{"compound": "underdense amorphous InGaZnO4 of density 5.24 g/cm³", "system": "O atom (bonded to 1 Ga and 2 Zn; 2.87 Å from the defect) at interstitial H (charge -1; as H on metal; nearest metals Zn at 1.6 Å, Zn at 1.8 Å, Zn at 3.3 Å, Ga at 3.4 Å and Ga at 3.7 Å)", "method": "HSE06 on r²SCAN geometries", "remark": "such values missed their lab check; a learned potential made the glass; usually not the lowest form at this charge", "quadrupole coupling C_Q of ¹⁷O [MHz]": 4.69}